Computed values

## SiHSiH/Mo(321)
rev-vdW-DF2 results
Bader charge on the adsorbate (net): -0.80 e
work-function difference between the surface with and without the adsorbate, one adsorbate per 1.11 nm²: 0.12 eV
top harmonic vibrational frequency of the adsorbed species: 2019 cm^-1

## pyridine adsorbed on α-cristobalite SiO2(101) with 4.9 F per nm², adsorbed as the whole molecule, 0.61 per square nanometre
r2SCAN+rVV10 results
Bader charge on the adsorbate (net, positive for electron loss): 0.08 e
change in vacuum level on adsorption: -1.04 eV

## Ru(acac)2(CO) adsorbed on Ru(10-15), acac: acetylacetonate
rev-vdW-DF2 results
Bader charge on the adsorbate (net): -1.24 e
work-function difference between the surface with and without the adsorbate, one adsorbate per 1.69 nm²: -0.44 eV
top harmonic vibrational frequency of the adsorbed species: 3065 cm^-1

## CCHCHC(O)CHC/Rh(111)
rev-vdW-DF2 results
Bader charge on the adsorbate (net): -0.94 e
work-function difference between the surface with and without the adsorbate, one adsorbate per 1.01 nm²: -0.48 eV
top harmonic vibrational frequency of the adsorbed species: 3068 cm^-1